Simulation summary

α-quartz silicon dioxide [P3_221, #154], interstitial H atom paired with a S-on-O substitution (H(i)–S(O)), net spin moment: 1 μB for charge +2, 0 μB for charge +1, metastable defect configuration for charge +1 by HISS (remark: the same atoms are lower as another defect; the pair isn't bound at some charges; such values missed their lab check) => relaxation energy in charge state +2, from the equilibrium geometry of charge state +1 1.22 eV, Huang–Rhys factor for lattice relaxation after the charge-state change +1 → +2, evaluated in charge state +2 33, ħω_eff, charge state q = +2, along the +2/+1 configuration coordinate 30 meV, relaxation energy in charge state +1, from the equilibrium geometry of charge state +2 1.27 eV, Huang–Rhys factor for lattice relaxation after the charge-state change +2 → +1, evaluated in charge state +1 33, ħω_eff, charge state q = +1, along the +2/+1 configuration coordinate 31 meV
Si0.5Ge0.5(100)-(2×1), with one H on each dimer atom, band of the antisymmetric C-H stretch of CH3 bonded to N (the lower in wavenumber of 2 such; 5 modes per cell) at the reacting site after the step Si-H* + Hf(NEtMe)4 → Si-Hf(NEtMe)3* + HNEtMe, 1.2 nm² cell by rev-vdW-DF2 (remark: one random arrangement of the alloy; the product may have lower forms) => average interatomic distance in the bonds that stretch 1.109 Å